Calculated properties

Q: What does r²SCAN+rVV10//rev-vdW-DF2 give for the reaction Ir(acac)3(g) + 3/2 BH3(g) → Ir(s) + 3/2 BH2OC(CH3)(CHC(CH3)(O))(g) + 3/2 Hacac(g) (Hacac: acetylacetone (enol), acac: acetylacetonate) (remark: this method missed its lab check, putting depositions too far uphill)?
A: The reaction energy (electronic) is -3.90 eV, the Gibbs free energy change at 200 °C for gaseous reactants and products each at 1 bar is -4.41 eV, the Gibbs free energy change at 300 °C for gaseous reactants and products each at 1 bar is -4.53 eV and the Gibbs free energy change at 400 °C for gaseous reactants and products each at 1 bar is -4.65 eV.

Q: What does r²SCAN+rVV10//rev-vdW-DF2 give for the reaction Ru(Me-amd)2(CO)2(g) + 1/2 SiH(CH3)3(g) → Ru(s) + 1/2 Si(CH3)3(N(C(CH3)(NCH3))(CH3))(g) + 2 CH3NHCHCH2(g) + 2 CO(g) + 1/2 N2(g) (Me-amd: N,N'-dimethylacetamidinate) (remark: this method missed its lab check, putting depositions too far uphill)?
A: The reaction energy (electronic) is 2.75 eV, the Gibbs free energy change at 200 °C for gaseous reactants and products each at 1 bar is 0.13 eV, the Gibbs free energy change at 300 °C for gaseous reactants and products each at 1 bar is -0.38 eV and the Gibbs free energy change at 400 °C for gaseous reactants and products each at 1 bar is -0.89 eV.

Task: estimate the RPBE//rev-vdW-DF2 result for the reaction MoH2(EtCp)2(g) + 4 H2(g) → Mo(s) + 7 C2H4(g) (remark: this method missed its lab check, putting depositions too far uphill).
Answer: reaction energy (electronic) 0.84 eV, Gibbs free energy change at 200 °C for gaseous reactants and products each at 1 bar -1.12 eV, Gibbs free energy change at 300 °C for gaseous reactants and products each at 1 bar -1.62 eV and Gibbs free energy change at 400 °C for gaseous reactants and products each at 1 bar -2.10 eV

Task: estimate the RPBE//rev-vdW-DF2 result for the overall reaction WBr₅(g) + (13/4) SiH₂Cl₂(g) = WSi₂(s) + (5/4) SiBr₄(g) + (13/2) HCl(g) (remark: this method missed its lab check, putting depositions too far uphill).
Answer: reaction energy (electronic) 1.17 eV, Gibbs free energy change at 200 °C for gaseous reactants and products each at 1 bar -0.75 eV, Gibbs free energy change at 300 °C for gaseous reactants and products each at 1 bar -1.12 eV and Gibbs free energy change at 400 °C for gaseous reactants and products each at 1 bar -1.49 eV